DFT results

We ran HSEsol on substitutional Ni on the Cu site in CuRhTi6 [#69] (1 in 4) and found that its density of states within about 0.4 eV of the Fermi energy is 0.681 states/eV per atom.

We ran r2SCAN+D3(BJ)-ATM on neutral antisite Pd on the W sublattice in ZnPd6W [#123] (32-atom cell, from the pure elements) and found that its formation enthalpy is -0.17 eV.

When a (1 0 0)-oriented surface of PtCoFe [#107] (4.0 Å film) is calculated with MS0, the density of states within about 0.2 eV of the Fermi energy is 0.802 states/eV per atom, the spin polarization ratio near the Fermi energy is -48.38 % and the maximum site-projected spin moment is 3.137 Bohr magnetons.

We ran HSE06 on a neutral Ti-on-Si antisite in Ti3SiO8 [P2/m] (48-atom cell) and found that its calculated max. energy gap near EF is 3.205 eV and its calculated occupied-unoccupied gap is 3.205 eV.